Crystal  Space group  Theory  Result
intermetallic Ni14IrZn  No. 38  r2SCAN meta-GGA  intraband plasma frequency 4.29 eV; root-mean-square Fermi velocity 2.60 ×10⁵ m/s; interconnect figure of merit ρλ 9.27 ×10⁻¹⁶ Ω m²; lowest plasma frequency ωp 3.89 eV; maximum plasma energy ħω_p 4.60 eV; ρλ product along the best axis 8.37 ×10⁻¹⁶ Ω m²
HfNb3B4  Pmm2  r2SCAN meta-GGA  Re εr at 633 nm wavelength 2.7; ε2 at 633 nm 19